{"compound": "single lutetium adatom on the lutetium-terminated (010) face of CrB-structured LuSi", "system": "bulk-truncated surface, most stable termination", "method": "PBEsol + transition-state theory with r2SCAN vibrations", "remark": "the same calculation in r2SCAN missed its lab check on pure metals' adatoms; uses lower magnetic states in which it wasn't relaxed; this ideal face wouldn't be stable in equilibrium", "log10 of the defect diffusion coefficient along [001] in cm²/s at 300 °C": -6.8, "common logarithm of the surface mass-transport product δD (cm³/s) for diffusion along [001] in stoichiometric material at 100 °C": -49.8, "common logarithm of the surface mass-transport product δD (cm³/s) for diffusion along [001] in stoichiometric material at 300 °C": -35.6, "common logarithm of the surface mass-transport product δD (cm³/s) for diffusion along [001] in stoichiometric material at 400 °C": -31.7}
{"compound": "Mo3Si", "space_group": "Pm-3n", "system": "Mo on Si's site paired with one Si vacancy", "method": "PBEsol + transition-state theory with r2SCAN vibrations", "remark": "the same calculation in r2SCAN missed its lab check on diffusion in compounds", "log10 of the defect diffusion coefficient in cm²/s at 300 °C": -34.6}
{"compound": "Si-site vacancy at the Si/Zr-terminated surface of the CrB-type ZrSi(111) slab", "system": "bulk-truncated surface, most stable termination", "method": "PBEsol + transition-state theory with r2SCAN vibrations", "remark": "the same calculation in r2SCAN missed its lab check on pure metals' adatoms", "log10 of the defect diffusion coefficient along [11̄0] in cm²/s at 300 °C": -28.4, "common logarithm of the surface mass-transport product δD (cm³/s) for diffusion along [11̄0] in stoichiometric material at 100 °C": -79.7, "common logarithm of the surface mass-transport product δD (cm³/s) for diffusion along [11̄0] in stoichiometric material at 300 °C": -54.9, "common logarithm of the surface mass-transport product δD (cm³/s) for diffusion along [11̄0] in stoichiometric material at 400 °C": -48.0}
{"compound": "orthorhombic titanium silicide TiSi₂", "space_group": "No. 70", "system": "vacant Ti site, a shortest, b intermediate, c longest", "method": "RPBE + transition-state theory with r2SCAN vibrations", "remark": "the same calculation in r2SCAN missed its lab check on diffusion in compounds", "log10 of the defect diffusion coefficient along the c axis in cm²/s at 300 °C": -31.5}
{"compound": "Pd(ads) on the MnP-type PdSi(011) surface (Si termination)", "system": "bulk-truncated surface, most stable termination", "method": "RPBE + transition-state theory with r2SCAN vibrations", "remark": "the same calculation in r2SCAN missed its lab check on pure metals' adatoms; this ideal face wouldn't be stable in equilibrium", "log10 of the in-plane defect diffusivity perpendicular to [100] in cm²/s at 300 °C": -7.4, "log10 [δ_sD_s (cm³/s)] across [100], 100 °C, stoichiometric compound": -30.9, "log10 [δ_sD_s (cm³/s)] across [100], 300 °C, stoichiometric compound": -23.3, "log10 [δ_sD_s (cm³/s)] across [100], 400 °C, stoichiometric compound": -21.2}
{"compound": "hexagonal vanadium silicide VSi₂", "space_group": "No. 180", "system": "vacant Si site", "method": "r2SCAN + transition-state theory with r2SCAN vibrations", "remark": "this method missed its lab check on diffusion in compounds", "log10 of the defect diffusion coefficient along the c axis in cm²/s at 300 °C": -9.4}
{"compound": "Ni vacancy on Al-terminated D513 Ni2Al3(10-10)", "system": "bulk-truncated surface, most stable termination", "method": "RPBE + transition-state theory with r2SCAN vibrations", "remark": "the same calculation in r2SCAN missed its lab check on pure metals' adatoms; its lowest form is Al vacancy plus Al on Ni's site; a lower path may exist", "log10 of the defect diffusion coefficient along [010] in cm²/s at 300 °C": -17.2}
{"compound": "Si surface vacancy on MnP-structured NiSi(010) with mixed Ni–Si termination", "system": "unreconstructed", "method": "r2SCAN + transition-state theory with r2SCAN vibrations", "remark": "this method missed its lab check on pure metals' adatoms; its lowest form is 2 × Si vacancy plus Si on Ni's site plus Ni adatom; a lower form of the defect may exist; this ideal face wouldn't be stable in equilibrium", "log10 of the defect diffusion coefficient along [100] in cm²/s at 300 °C": -9.5, "common logarithm of the surface mass-transport product δD (cm³/s) for diffusion along [100] in stoichiometric material at 100 °C": -31.8, "common logarithm of the surface mass-transport product δD (cm³/s) for diffusion along [100] in stoichiometric material at 300 °C": -24.1, "common logarithm of the surface mass-transport product δD (cm³/s) for diffusion along [100] in stoichiometric material at 400 °C": -21.9}
{"compound": "surface Al vacancy on Al-terminated ScAl(100) (CsCl structure)", "system": "bulk-truncated surface, most stable termination", "method": "RPBE + transition-state theory with r2SCAN vibrations", "remark": "the same calculation in r2SCAN missed its lab check on pure metals' adatoms", "log10 of the defect diffusion coefficient in cm²/s at 300 °C": -11.2, "log10(δD_s / cm³ s⁻¹) at 100 °C, stoichiometric crystal": -27.9, "log10(δD_s / cm³ s⁻¹) at 300 °C, stoichiometric crystal": -21.3, "log10(δD_s / cm³ s⁻¹) at 400 °C, stoichiometric crystal": -19.5}
{"compound": "orthorhombic hafnium silicide HfSi₂", "space_group": "No. 63", "system": "vacant Si site", "method": "r2SCAN + transition-state theory with r2SCAN vibrations", "remark": "this method missed its lab check on diffusion in compounds", "log10(D_defect,b / cm² s⁻¹) at 300 °C": -16.5}
{"compound": "Si adatom on RhSi(101) (MnP-type, Rh/Si-terminated)", "system": "lowest-energy displacement pattern found for the top atoms in the termination's own unit cell", "method": "PBEsol + transition-state theory with r2SCAN vibrations", "remark": "the same calculation in r2SCAN missed its lab check on pure metals' adatoms", "log10 of the defect diffusion coefficient along [010] in cm²/s at 300 °C": -5.1, "common logarithm of the surface mass-transport product δD (cm³/s) for diffusion along [010] in stoichiometric material at 100 °C": -27.9, "common logarithm of the surface mass-transport product δD (cm³/s) for diffusion along [010] in stoichiometric material at 300 °C": -21.6, "common logarithm of the surface mass-transport product δD (cm³/s) for diffusion along [010] in stoichiometric material at 400 °C": -19.8}
{"compound": "orthorhombic zirconium silicide ZrSi₂", "space_group": "No. 63", "system": "vacant Si site", "method": "r2SCAN + transition-state theory with r2SCAN vibrations", "remark": "this method missed its lab check on diffusion in compounds", "log10(D_defect,a / cm² s⁻¹) at 300 °C": -13.3}
{"compound": "Mo3Al", "space_group": "Pm-3n", "system": "Mo on Al's site paired with one Al vacancy", "method": "r2SCAN + transition-state theory with r2SCAN vibrations", "remark": "this method missed its lab check on diffusion in compounds", "log10 of the defect diffusion coefficient in cm²/s at 300 °C": -33.6}
{"compound": "cubic nickel silicide NiSi₂", "space_group": "No. 225", "system": "Ni self-interstitial", "method": "PBEsol + transition-state theory with r2SCAN vibrations", "remark": "the same calculation in r2SCAN missed its lab check on diffusion in compounds; an unusually small prefactor, for which the harmonic approximation is untested", "log10 of the defect diffusion coefficient in cm²/s at 300 °C": -16.5}
{"compound": "vacant Al site on the (211) surface of cubic L12 Al₃Sc with mixed Al/Sc termination", "system": "bulk-truncated surface, most stable termination", "method": "PBEsol + transition-state theory with r2SCAN vibrations", "remark": "the same calculation in r2SCAN missed its lab check on pure metals' adatoms; a lower path may exist", "log10 of the in-plane defect diffusivity perpendicular to [011̄] in cm²/s at 300 °C": -21.2, "log10 [δ_sD_s (cm³/s)] across [011̄], 100 °C, stoichiometric compound": -50.0, "log10 [δ_sD_s (cm³/s)] across [011̄], 300 °C, stoichiometric compound": -35.3, "log10 [δ_sD_s (cm³/s)] across [011̄], 400 °C, stoichiometric compound": -31.2}
{"compound": "Al monovacancy on the Ca termination of C15-type Al₂Ca(311)", "system": "bulk-truncated surface, most stable termination", "method": "r2SCAN + transition-state theory with r2SCAN vibrations", "remark": "this method missed its lab check on pure metals' adatoms; this ideal face wouldn't be stable in equilibrium", "log10 of the defect diffusion coefficient along [01̄1] in cm²/s at 300 °C": -10.7, "common logarithm of the surface mass-transport product δD (cm³/s) for diffusion along [01̄1] in stoichiometric material at 100 °C": -27.1, "common logarithm of the surface mass-transport product δD (cm³/s) for diffusion along [01̄1] in stoichiometric material at 300 °C": -20.7, "common logarithm of the surface mass-transport product δD (cm³/s) for diffusion along [01̄1] in stoichiometric material at 400 °C": -18.9}